MgZrGa2 (P4/mmm) | DFT-r2SCAN | (ρλ)_max (worst transport axis): 15.7 ×10⁻¹⁶ Ω m²
LaRu2Ga2 (I4/mmm, tetragonal) | DFT-r2SCAN | (ρλ)_max (worst transport axis): 17.0 ×10⁻¹⁶ Ω m²
Rh2MnGe (P4/mmm, tetragonal) | DFT-r2SCAN | (ρλ)_max (worst transport axis): 31.0 ×10⁻¹⁶ Ω m² | transport spin polarization: 33 %
YPt2Cu3 (Imm2, orthorhombic) | DFT-r2SCAN | (ρλ)_max (worst transport axis): 32.1 ×10⁻¹⁶ Ω m²
Na2CrIr2S6 (C2/m, monoclinic) | DFT-r2SCAN | (ρλ)_max (worst transport axis): 81.7 ×10⁻¹⁶ Ω m² | transport spin polarization: 76 %
Ca3In3SnBi2 (P-62m, hexagonal) | r2SCAN+rVV10 | (ρλ)_max (worst transport axis): 35.7 ×10⁻¹⁶ Ω m²
Mo3Rh4 (Immm, orthorhombic) | DFT-r2SCAN | (ρλ)_max (worst transport axis): 15.9 ×10⁻¹⁶ Ω m²
Rh5Cu2GaB2 (P4/mbm) | DFT-r2SCAN | (ρλ)_max (worst transport axis): 24.0 ×10⁻¹⁶ Ω m²
Ca2AuZn (P21/m) | DFT-r2SCAN | (ρλ)_max (worst transport axis): 21.7 ×10⁻¹⁶ Ω m²
NaCaRh4Ge4 (P4/mmm, tetragonal) | DFT-r2SCAN | (ρλ)_max (worst transport axis): 20.0 ×10⁻¹⁶ Ω m²
LaRuIr2Al4 (R-3m, rhombohedral) | DFT-r2SCAN | (ρλ)_max (worst transport axis): 43.2 ×10⁻¹⁶ Ω m²
NdPdGa (Pnma) | DFT-r2SCAN | (ρλ)_max (worst transport axis): 25.7 ×10⁻¹⁶ Ω m²
Cu5ZnGa2 (I4/mmm) | DFT-r2SCAN | (ρλ)_max (worst transport axis): 8.84 ×10⁻¹⁶ Ω m²
Sc4Mo2Zn3C3 (C2/c) | DFT-r2SCAN | (ρλ)_max (worst transport axis): 31.3 ×10⁻¹⁶ Ω m²
Ca4Ni3Ga (Pmm2) | DFT-r2SCAN | (ρλ)_max (worst transport axis): 89.2 ×10⁻¹⁶ Ω m²
Ba2Ag3In2 (Cmcm, orthorhombic) | DFT-r2SCAN | (ρλ)_max (worst transport axis): 28.5 ×10⁻¹⁶ Ω m²